Simulation summary

amorphous In-Zn-O with In:Zn = 5:1, O atom (bonded to 4 In; 2.70 Å from the defect) at an O vacancy holding one H (charge -1; as H on metal; the missing O was bonded to 3 In; nearest metals In at 1.9 Å, In at 2.0 Å, In at 2.4 Å, In at 2.7 Å and Zn at 4.0 Å) by LAK on r2SCAN geometries (remark: such values missed their lab check; a learned potential made the glass; the structure isn't a minimum in HSE06; it may ionize in a larger cell; metals trap two of the electrons, and in HSE06 such forms are almost never as stable as charge +1) -> ¹⁷O NMR quadrupolar coupling parameter C_Q -2.55 MHz
Mo6AgS8 (R-3), r2SCAN-optimized geometry by r2SCAN+SOC + Boltzmann transport with a constant mean free path (remark: the same calculation in r2SCAN missed its lab check) -> ordinary Hall coefficient R0 at 295 K in a weak field parallel to a (negative for electron-like carriers) -0.713 ×10⁻¹⁰ m³/C, initial slope dρ_H/dB of the ordinary Hall resistivity at 295 K for B ∥ c (negative if electron-like) -0.888 ×10⁻¹⁰ m³/C, directional mean of the ordinary Hall coefficient for ωcτ ≪ 1 at 295 K (RH < 0 for electrons) -0.771 ×10⁻¹⁰ m³/C
bond scission of adsorbed Mo(CH2CHCHCH2)3 that gives Mo(CH2CHCHCH2)2(CH2CHCHCH)* and H* on molybdenum (110) by harmonic transition-state theory on rev-vdW-DF2 (remark: this method missed its lab check on barriers; the barrier may be far too high, as the path may not begin at the reactant's lowest pose) -> log₁₀ of the forward rate constant kf (s⁻¹) at 200 °C -27.9, log₁₀ of the forward rate constant kf (s⁻¹) at 300 °C -20.8, log₁₀ of the forward rate constant kf (s⁻¹) at 400 °C -15.7, log10(k_rev/s⁻¹) at 300 °C, per site at unit coverages -32.0, log10 of the reaction probability per gas-surface collision at 300 °C 0.0
clean (10-10) surface of AlN, recoil ejection of N from the surface, kick 25° from the outward normal at a random open azimuth to the N atom, which has 3 N-Al bonds to the surface and is outermost, 0.93 nm² cell at 0 K, one trajectory after a recoil of 10.47 eV by r2SCAN molecular dynamics -> increase in potential energy at t = 5.4 fs 1.91 eV, increase in potential energy at t = 10.84 fs 4.94 eV, increase in potential energy at t = 18.17 fs 7.15 eV, increase in potential energy at t = 27.54 fs 8.06 eV, increase in potential energy at t = 38.91 fs 8.69 eV, increase in potential energy at t = 54.6 fs 8.90 eV
diamond cubic Si (Fd-3m), Au on Si's site next to interstitial C, charge -2, spin 1/2, about Cs symmetry, nucleus: Si with 1 C at 1.86 Å, 3 Si at 2.30 to 2.49 Å and 1 Au at 2.42 Å, 1.86 Å from the atom with the most spin by r2SCAN on HSE06 geometries (remark: another electronic state than HSE06's; the isotropic part lacks core polarization) -> ²⁹Si isotropic hyperfine coupling constant 25.9 MHz, anisotropic ²⁹Si hyperfine constant b (A∥ = a + 2b) -0.07 MHz
Zr–O cleavage reaction Zr(OH)3–OSi(OH)3 + HF + H3O⁺ in water (zirconium silicate cluster model), reactants plus 3 explicit H2O, preformed etchant complex conc. 1 M, incoming group attaches to the metal first by ωB97M-V/C-PCM//B3LYP-D4 (remark: this method missed its lab check; includes the metal's uptake of water; the metal may hold too few waters; forms with a further bridge, which can be much lower, were left out) -> relative Gibbs energy of the post-reaction complex (25 °C, separated reactants as zero) -111.5 kJ/mol
zinc-blende GaP, Si at the Ga position (Si_Ga), charge state +1, free-carrier scattering neglected by PBEsol (partly with r2SCAN force constants) + T-matrix and Boltzmann transport (remark: the same calculation in r2SCAN missed its lab check on dopants that give free carriers; the defect's scattering is probably a little low) -> defect concentration giving ΔκL/κL,0 = −10% at 300 K 2e+19 cm^-3, defect concentration giving ΔκL/κL,0 = −50% at 300 K 2.7e+20 cm^-3
aqueous cleavage of the P-O bond of PO(OH)2-OSi(OH)3 (a cluster model of phosphosilicate glass) by HF with H3O⁺, associative mechanism, 3 additional explicit waters, preformed etchant complex at 1 mol/L by r2SCAN-D4/SMD//B3LYP-D4 (remark: this method missed its lab check) -> maximum Gibbs energy rise from the reactants or any minimum to a later transition state at 25 °C 87.0 kJ/mol, lg(k/s⁻¹) per bond from Eyring theory at 25 °C and c(preassociated etchant) = 1 mol/L -2.5